Computed values

Crystal & Space group & Theory & Remark & Magnetic moment [μB/atom] \\
\hline
Ba$_2$HfZrN$_4$ & I$\bar{4}$ & r²SCAN & - & 0.00 \\
InGaN$_2$ & C2 & r²SCAN & - & 0.00 \\
Ba$_4$Ge$_2$Te$_3$ & F$\bar{4}$3m & r²SCAN+rVV10 & - & 0.00 \\
Al & P$\bar{3}$m1 & r²SCAN & - & 0.00 \\
LiNi$_{12}$IrO$_{14}$ & R$\bar{3}$ & r²SCAN+U & - & 0.00 \\
Co2(SeO3)F2 & Pnma & r²SCAN+U & - & 0.00 \\
LaAcN2 & Cm, #8 & r²SCAN+rVV10 & - & 0.00 \\
LiHfCu2 & I-42m & GGA-PBEsol & - & 0.00 \\
BiPdTe & P63/mmc & r²SCAN+rVV10 & - & 0.00 \\
Hf$_4$Cd$_4$InB$_6$ & P3m1 & r²SCAN & - & 0.00 \\
Fe$_7$MoP$_8$Se$_8$ & P1 & r²SCAN & the magnetic order is undecided & 0.08 \\
CuHg2Cd8MoTe8Se4 & Cm & r²SCAN+rVV10 & the magnetic order is undecided & 0.12 \\
GdFeSc$_{30}$Te$_{16}$Se$_{32}$ & Pmm2 & r²SCAN+rVV10 & the magnetic order is undecided & 0.15 \\
LaCu$_6$Ti$_4$Ru$_4$O$_{24}$ & Pmm2 & r²SCAN & the magnetic order is undecided & 0.13 \\
Ti$_8$Al$_4$CN$_3$ & P$\bar{3}$m1 & r²SCAN & - & 0.00 \\
D022 TaAl$_3$ & - & r²SCAN & - & 0.00 \\
CsNd$_2$CuSe$_4$ & Cmcm & HSE06 & 4f moments left out & 0.00 \\
TlSb$_3$(N$_3$)$_{12}$ & P1 & r²SCAN+rVV10 & - & 0.00 \\
GeSi$_5$C$_6$ & P$\bar{4}$m2 & r²SCAN+rVV10 & - & 0.00 \\
CuAu7 & I4/mmm & r²SCAN & - & 0.00 \\
Mn$_2$Co$_2$NiRhSn$_2$ & R3m & r²SCAN & - & 1.38 \\
Fe$_9$O$_{10}$ & P$\bar{1}$ & r²SCAN+U & - & 0.32 \\
Ni$_2$Ga$_3$ & P3m1 & r²SCAN & - & 0.00 \\
MoSb$_{12}$As$_{11}$Te$_{35}$I & Pm & r²SCAN+rVV10 & the magnetic order is undecided & 0.05 \\
ZnSF2 & R3 & r²SCAN & - & 0.00 \\
Ba31LaTi7BN32 & P1 & r²SCANh & - & 0.00 \\
In$_2$(CN$_2$)$_3$ & Im$\bar{3}$ & r²SCAN & - & 0.00 \\
Zr$_3$C$_2$Te & P$\bar{3}$m1 & r²SCAN & - & 0.00 \\
Re$_{25}$Ge$_4$ & I$\bar{4}$3m & r²SCAN & - & 0.00 \\
Pb$_2$Al$_6$SnSi$_6$O$_{24}$ & P$\bar{3}$ & r²SCAN & - & 0.00 \\
GdTiNbO$_6$ & Pnc2 & r²SCAN & - & 0.00 \\
Cs$_2$HfO$_3$ & Cmcm & HSE06 & - & 0.00 \\